Calculated properties

Task: estimate the r²SCAN result for the (1 1 0) surface of Ag4Cu (I4/m, no. 87) (13.4 Å thick film).
Answer: density of states within about 0.2 eV of the Fermi energy 0.270 states/eV per atom

Q: What does OFR2 give for the (1 1 1) surface of CuSn2 (Fm-3m, no. 225) (7.4 Å thick film) (remark: doubtful)?
A: The density of states within about 0.2 eV of the Fermi energy is 0.403 states/eV per atom.

Q: What does optB88-vdW give for the (1 0 0) surface of Ni2CuIn (I4/mmm, no. 139) (7.7 Å thick film)?
A: The density of states within about 0.2 eV of the Fermi energy is 0.638 states/eV per atom.

Task: estimate the GGA-PBEsol result for the (10-10) surface of TaWN (P31m, no. 157) (4.5 Å thick film).
Answer: density of states within about 0.2 eV of the Fermi energy 1.028 states/eV per atom

Q: What does r²SCAN give for the (11-20) surface of BaMg2Ag4Zn (R-3m, no. 166) (6.9 Å thick film)?
A: The density of states within about 0.2 eV of the Fermi energy is 0.497 states/eV per atom.

Task: estimate the DFT-LDA result for the (1 1 0) surface of MgZrPtAg (F-43m, no. 216) (7.0 Å thick film).
Answer: density of states within about 0.2 eV of the Fermi energy 0.733 states/eV per atom

Q: What does DFT-LDA give for the (0 0 1) surface of V2TiMoO8 (Immm, no. 71) (9.8 Å thick film)?
A: The density of states within about 0.2 eV of the Fermi energy is 0.523 states/eV per atom, the degree of spin polarisation around EF is 28.27 % and the largest local spin magnetic moment μ_spin is 1.397 μ_B.

Task: estimate the GGA-PBEsol result for the (111) surface of Ca6Mg2O (Fm-3m) (17.5 Å film).
Answer: density of states within about 0.2 eV of the Fermi energy 0.949 states/eV per atom